Simulation summary

r2SCAN+U, by a search for non-collinear orders run on orthorhombic NaMn2FeO4 (space group Pmn21) finished: net moment with spins free to turn = 5.00 μB per formula unit